DFT results

Task: estimate the DFT-r2SCAN result for Ge migration by the interstitial mechanism in wurtzite GaN (P63mc) (path: the lowest for long-range travel within one plane, charge +2) (remark: a rival form or path lies close; not checked against measurements).
Answer: lowest eigenvalue of the saddle-point elastic dipole tensor relative to the orientation-averaged ground state (positive for lattice expansion) -15.8 eV, second-largest eigenvalue of the migration dipole tensor P_sad − ⟨Pgs⟩, ground state averaged over its orientations, positive sign for dilation 2.2 eV and largest principal value of the saddle-point elastic dipole tensor relative to the orientationally averaged ground-state dipole tensor (positive for lattice expansion) 15.5 eV